Calculated properties

According to RPBE + transition-state theory with r2SCAN vibrations, HfAl (Cmcm) (Hf excess of 0.2 at.%) (remark: the same calculation in r2SCAN missed its lab check on diffusion in compounds; a lower path may exist) has an Arrhenius activation energy of the b-axis net-transport diffusion coefficient (not the tracer one) of Hf at 300 °C of 3.36 eV, a log10 of the mass-transport (non-tracer) diffusion coefficient of Hf along the b axis in cm²/s at 100 °C of -49.2, a log10 of the mass-transport (non-tracer) diffusion coefficient of Hf along the b axis in cm²/s at 300 °C of -33.3 and a log10 of the mass-transport (non-tracer) diffusion coefficient of Hf along the b axis in cm²/s at 400 °C of -28.9.
At the r2SCAN + transition-state theory with r2SCAN vibrations level, HfSi2 (Cmcm) (Si excess of 0.2 at.%) (remark: this method missed its lab check on diffusion in compounds; a lower path may exist) shows a -d ln D/d(1/kBT) at 300 °C, D being the net-transport (not tracer) diffusivity of Hf along a of 3.72 eV, a log10 of the mass-transport (non-tracer) diffusion coefficient of Hf along the a axis in cm²/s at 100 °C of -52.0, a log10 of the mass-transport (non-tracer) diffusion coefficient of Hf along the a axis in cm²/s at 300 °C of -34.4, a log10 of the mass-transport (non-tracer) diffusion coefficient of Hf along the a axis in cm²/s at 400 °C of -29.6, an Arrhenius prefactor of the a-axis net-transport (non-tracer) diffusivity of Hf of 0.02 cm²/s and an activation volume of the non-tracer, net-transport diffusivity of Hf in the [100] direction of 1.18 atomic volumes.
At the r2SCAN + transition-state theory with r2SCAN vibrations level, Hf2Si (I4/mcm) (Si excess of 0.2 at.%) (remark: this method missed its lab check on diffusion in compounds; a lower path may exist) shows a diffusion activation energy Q of Hf in the c direction at 300 °C (net atomic transport, not tracer) of 4.32 eV, a lg D of Hf parallel to c at 100 °C, mass-transport diffusivity rather than tracer diffusivity, D in cm² s⁻¹ of -62.5, a lg D of Hf parallel to c at 300 °C, mass-transport diffusivity rather than tracer diffusivity, D in cm² s⁻¹ of -42.2, a lg D of Hf parallel to c at 400 °C, mass-transport diffusivity rather than tracer diffusivity, D in cm² s⁻¹ of -36.5, a frequency factor D0 for net transport of hafnium along c, as distinct from tracer diffusion of 7e-05 cm²/s and an activation volume ΔV* of the net-transport diffusion coefficient of Hf along c (not the tracer coefficient) of 0.99 atomic volumes.
At the PBEsol + transition-state theory with r2SCAN vibrations level, HfSi (Pnma) (Hf excess of 0.2 at.%) (remark: the same calculation in r2SCAN missed its lab check on diffusion in compounds; a lower path may exist) shows a -d ln D/d(1/kBT) at 300 °C, D being the net-transport (not tracer) diffusivity of Hf along a of 3.53 eV, a log10 of the mass-transport (non-tracer) diffusion coefficient of Hf along the a axis in cm²/s at 100 °C of -50.9, a log10 of the mass-transport (non-tracer) diffusion coefficient of Hf along the a axis in cm²/s at 300 °C of -34.3 and a log10 of the mass-transport (non-tracer) diffusion coefficient of Hf along the a axis in cm²/s at 400 °C of -29.7.